Simulation summary

Calculations on a H_i-In_Hf pair in baddeleyite-type HfO2 (net spin 1 μB at charge -1 and 0 μB at charge -2, in a metastable form at charge -2) with HISS (remark: one charge is never the lowest (negative U); the pair isn't bound at some charges) yield a mass-weighted displacement ΔQ between the charge states (-1/-2) of 2.43 amu^½ Å and a largest displacement of an atom between the charge states (-1/-2) of 0.13 Å.

With DD-r2SCAN, we obtain for a V_Ga-Zn_Ga pair in wurtzite GaN [P63mc] (net spin 2 μB at charge 0 and 3 μB at charge -1, in a metastable form at charge 0) (remark: the same atoms are lower as another defect; may be a broken-symmetry spin state; the spin is unsure) a mass-weighted displacement ΔQ between the charge states (0/-1) of 1.84 amu^½ Å and a largest displacement of an atom between the charge states (0/-1) of 0.17 Å.

With r2SCAN meta-GGA, we obtain for N on O's site next to a vacancy of O in β-Ga2O3 [C2/m] (on the O site with 3 Ga neighbours at a mean 1.91 Å and the O site with 4 Ga neighbours at a mean 2.01 Å, net spin 1 μB at charge 0 and 0 μB at charge -1, in a metastable form at charge -1) (remark: one charge is never the lowest (negative U)) a mass-weighted displacement ΔQ between the charge states (0/-1) of 3.48 amu^½ Å and a largest displacement of an atom between the charge states (0/-1) of 0.32 Å.

Calculations on Ni_Zn in cubic ZnS (net spin 2 μB at charge 0 and 1 μB at charge -1) with HSE06 hybrid DFT yield a mass-weighted displacement ΔQ between the charge states (0/-1) of 1.90 amu^½ Å and a largest displacement of an atom between the charge states (0/-1) of 0.09 Å.

With HISS, we obtain for a vacancy of Al next to a vacancy of N in wurtzite AlN [P63mc] (net spin 1 μB at charge +3 and 0 μB at charge +2, in a metastable form at charge +2) (remark: the spin is unsure; may be a broken-symmetry spin state) a mass-weighted displacement ΔQ between the charge states (+3/+2) of 1.36 amu^½ Å and a largest displacement of an atom between the charge states (+3/+2) of 0.16 Å.

Calculations on V_O near an interface of HfO2/SiO2/Si(110) (0.2 Å into the amorphous SiO2 from interface 1, the upper (110) face of Si against SiO2, at a site bonded to 2 Si) with HSE06 hybrid DFT (remark: one site in one model; one charge is only metastable; not converged with the cell's size; this method missed its lab check; includes rebonding) yield a mass-weighted displacement ΔQ between the charge states (+2/0) of 16.8 amu^½ Å.

Calculations on substitutional B_Si near the interface of SiO2 on a Si3N4 substrate (0.8 Å into the amorphous SiO2 from interface 2, at a site bonded to 1 N + 3 O) with HSE06 hybrid DFT (remark: one site in one model; one charge is only metastable; this method missed its lab check; includes rebonding) yield a mass-weighted displacement ΔQ between the charge states (+1/0) of 11.7 amu^½ Å.

Calculations on a V_O-La_Zr pair in HfZrO4 [Pc] (on the O site with 1 Hf + 2 Zr neighbours at a mean 2.11 Å, net spin 1 μB at charge +2 and 0 μB at charge +1) with HSE06 hybrid DFT yield a mass-weighted displacement ΔQ between the charge states (+2/+1) of 3.12 amu^½ Å and a largest displacement of an atom between the charge states (+2/+1) of 0.27 Å.

Calculations on a C_Si-C_Si pair in diamond cubic Si [Fd-3m] (net spin 1 μB at charge -1 and 0 μB at charge -2) with HISS (remark: the pair isn't bound at some charges) yield a mass-weighted displacement ΔQ between the charge states (-1/-2) of 0.96 amu^½ Å and a largest displacement of an atom between the charge states (-1/-2) of 0.11 Å.

Calculations on an O_i-Ga_Zn pair in InGaZnO4 [P2/m] (with its cations ordered, net spin 0 μB at charge +1 and 1 μB at charge 0, in a metastable form at charge +1) with HISS (remark: one charge is never the lowest (negative U); the pair isn't bound at some charges) yield a mass-weighted displacement ΔQ between the charge states (+1/0) of 6.04 amu^½ Å and a largest displacement of an atom between the charge states (+1/0) of 0.84 Å.

With HSE06 hybrid DFT, we obtain for a V_N-C_N pair in beta-Si3N4 [P63/m] (on the N site with 3 Si neighbours at a mean 1.73 Å and the N site with 3 Si neighbours at a mean 1.74 Å, net spin 0 μB at charge 0 and 1 μB at charge -1) a mass-weighted displacement ΔQ between the charge states (0/-1) of 4.23 amu^½ Å and a largest displacement of an atom between the charge states (0/-1) of 0.61 Å.

With HSE06 hybrid DFT, we obtain for Ga replacing Hf near the interface of an amorphous HfO2 layer on amorphous In3GaZn2O8 (5.8 Å into the amorphous HfO2 from interface 2, at a site bonded to 6 O) (remark: one site in one model; a metastable level; involves a charge at which the stack's own anions bond to each other; this method missed its lab check; includes rebonding) a mass-weighted displacement ΔQ between the charge states (+1/0) of 11.8 amu^½ Å.

Calculations on Ni_Zr in monoclinic ZrO2 (net spin 1 μB at charge -1 and 2 μB at charge -2) with HISS yield a mass-weighted displacement ΔQ between the charge states (-1/-2) of 2.24 amu^½ Å and a largest displacement of an atom between the charge states (-1/-2) of 0.25 Å.

Calculations on Bi_Ti in anatase (TiO2) (net spin 1 μB at charge 0 and 0 μB at charge -1) with HSE06 hybrid DFT (remark: one charge is never the lowest (negative U)) yield a mass-weighted displacement ΔQ between the charge states (0/-1) of 1.56 amu^½ Å and a largest displacement of an atom between the charge states (0/-1) of 0.12 Å.

Calculations on interstitial O near the interface of amorphous Al2O3 on amorphous SiO2 (0.3 Å into the amorphous SiO2 from interface 2, bonded to 1 Al + 1 O + 1 Si at charge 0, bonded to 3 Al at charge -2) with HSE06 hybrid DFT (remark: one site in one model; a metastable level; its depth differs with its charge; this method missed its lab check; includes rebonding) yield a mass-weighted displacement ΔQ between the charge states (0/-1) of 12.4 amu^½ Å.

Calculations on V_O in cubic Sc2O3 (net spin 0 μB at charge 0 and 1 μB at charge -1) with r2SCAN meta-GGA (remark: one charge would lose its carrier to a band) yield a mass-weighted displacement ΔQ between the charge states (0/-1) of 1.27 amu^½ Å and a largest displacement of an atom between the charge states (0/-1) of 0.09 Å.